Calculated properties

When Cu4In4TeSe3S4 (P1) is calculated with HSE06 (remark: doubtful: the k-mesh, or the interpolation on it, may be too coarse), the energy of mixing from CuInSeS and CuInTeS in the P1 structure is 7.902 meV/atom.